formula & symmetry & system & functional & result \\
\hline
orthorhombic CaNi2O3(O2) & #59 & at 300 K & r2SCAN+U & median group speed of heat-carrying modes in the direction of best heat conduction 3.3 km/s; median phonon lifetime (heat-carrying modes, κ_max direction) 24 ps \\
NiBSe3 & C2/m & at 600 K & r2SCAN+rVV10 & median phonon group velocity (heat-carrying modes, minimum-κ direction) 1.4 km/s; median heat-carrier lifetime in the least thermally conductive direction 40 ps \\
ε-indium monoselenide & #187 & at 600 K & r2SCAN+rVV10 & median phonon group velocity (heat-carrying modes, minimum-κ direction) 0.96 km/s; median heat-carrier lifetime in the least thermally conductive direction 32 ps \\
BaRhSbO6 & P312 & at 600 K & DFT (r2SCAN) & median phonon group velocity (heat-carrying modes, minimum-κ direction) 1.7 km/s; median heat-carrier lifetime in the least thermally conductive direction 5.4 ps \\
orthorhombic potassium plumbate & #36 & at 300 K & DFT (r2SCAN) & median phonon group velocity (heat-carrying modes, minimum-κ direction) 1.3 km/s; median heat-carrier lifetime in the least thermally conductive direction 6.3 ps \\
orthorhombic BiCu2O2(AsO4) & #62 & at 600 K & DFT (r2SCAN) & median phonon group velocity (heat-carrying modes, minimum-κ direction) 1.5 km/s; median heat-carrier lifetime in the least thermally conductive direction 5.0 ps \\
monoclinic GaV2O5 & #15 & at 300 K & r2SCAN+U & median group speed of heat-carrying modes in the direction of best heat conduction 2.5 km/s; median phonon lifetime (heat-carrying modes, κ_max direction) 1.7 ps \\
tetragonal Sm2O2Te & #139 & at 600 K & DFT (r2SCAN) & median phonon group velocity (heat-carrying modes, minimum-κ direction) 1.9 km/s; median heat-carrier lifetime in the least thermally conductive direction 5.5 ps \\